Calculated properties

We ran r2SCAN meta-GGA on a (0001)-oriented hexagonal Ni12Ga7GeAs4 surface (No. 187) (non-spin-polarized) and found that its surface formation energy is 1.20 J/m^2.

We ran r2SCAN meta-GGA on MnCoGe2 (Pmn21) and found that its mass density is 7.64 g/cm³, its energy relative to competing phases is 126 meV/atom, its cohesive energy E_c is 3.98 eV atom⁻¹ and its N(E_F) is 0.43 per eV per atom.

When a (113)-oriented orthorhombic CsMn4AsTe3 surface (No. 38) is calculated with r2SCAN+rVV10, the surface formation energy is 0.44 J/m^2.

We ran r2SCAN+rVV10 on monoclinic CaMgAg2Bi2 (No. 11) and found that its mass density is 7.77 g/cm³, its energy relative to competing phases is 94 meV/atom, its cohesive energy E_c is 2.93 eV atom⁻¹ and its N(E_F) is 0.03 per eV per atom.

We ran HSE06 hybrid DFT on monoclinic Cu2GeO4 (No. 12) and found that its HSE06-calculated average altermagnetic (AM) splitting of opposite-spin bands is 0.101 eV.

When monoclinic Cu2CSe3 (No. 5) is calculated with r2SCAN+rVV10, the cell volume per atom is 19.1 Å³ per atom.

We ran r2SCAN+U on triclinic Ni2MoO5 (No. 2) and found that its largest site-resolved magnetic moment is 1.67 μ_B, its μ_0M is 0.00 T and its min(E_non-FM) − E_FM is -6 meV per magnetic atom.

We ran r2SCAN meta-GGA on a (101)-oriented tetragonal Sr4Ca4Ti3Ge5O24 surface (No. 88) (remark: perhaps lowered by a distortion) and found that its surface formation energy is 1.51 J/m^2.

We ran r2SCAN meta-GGA on rhombohedral HfTi2C2 (No. 166) and found that its cell volume per atom is 13.2 Å³ per atom.

We ran r2SCAN+rVV10 on ZnGaSe2 (Pm) and found that its mass density is 5.15 g/cm³, its energy relative to competing phases is 51 meV/atom and its cohesive energy E_c is 3.23 eV atom⁻¹.

When monoclinic SrMoSiO6 (No. 13) is calculated with r2SCAN meta-GGA, the mass density is 3.97 g/cm³, the energy relative to competing phases is 65 meV/atom and the cohesive energy E_c is 6.03 eV atom⁻¹.

When Ti5SiSb2 (I4/mcm) is calculated with r2SCAN meta-GGA, the formation energy per atom is -0.70 eV atom⁻¹.